Simulation summary

rev-vdW-DF2 predicts that AbbA–CaaC–AccA–CaaC-stacked 4L GaSe (stacking notation starts at the bottom, capitals mark anions) (remark: not checked against measurements) has a mean electrostatic potential at layer 2's atoms minus layer 1's (from the bottom) of 37.4 mV, a mean electrostatic potential at layer 3's atoms minus layer 2's (from the bottom) of -1.8 mV and a mean electrostatic potential at layer 4's atoms minus layer 3's (from the bottom) of -11.9 mV.
r2SCAN+rVV10 predicts that few-layer MoS2 (N = 6) with AbA BcB AbA CaC BcB CaC stacking (stacking notation starts at the bottom, capitals mark anions) (remark: not checked against measurements) has a mean electrostatic potential at layer 2's atoms minus layer 1's (from the bottom) of -45.5 mV, an electron transfer upward from layer 1 to layer 2 of 1.68 ×10¹² cm⁻², a mean electrostatic potential at layer 3's atoms minus layer 2's (from the bottom) of 55.3 mV, an electron transfer upward from layer 2 to layer 3 of -1.78 ×10¹² cm⁻², a mean electrostatic potential at layer 4's atoms minus layer 3's (from the bottom) of 56.5 mV and an electron transfer upward from layer 3 to layer 4 of -1.77 ×10¹² cm⁻².
DFT-LDA predicts that a 3-layer stack of α-In2Se3-type In2S3 (fourfold side down) in AbBcA BaAcB AbBcA stacking (stacking notation starts at the bottom, capitals mark anions) (remark: not checked against measurements; rough, as the gap is nearly or fully closed) has a mean electrostatic potential at layer 2's atoms minus layer 1's (from the bottom) of -782.5 mV and a mean electrostatic potential at layer 3's atoms minus layer 2's (from the bottom) of -755.1 mV.